{"compound": "O at the Σ5 (310)[001] symmetric tilt grain boundary in fcc Al", "system": "one solute atom per 1.01 nm²", "method": "RPBE", "remark": "the same calculation in r2SCAN missed its lab check", "lowest segregation energy, referenced to an interstitial site in bulk Al (negative values favour segregation) [eV]": -0.13}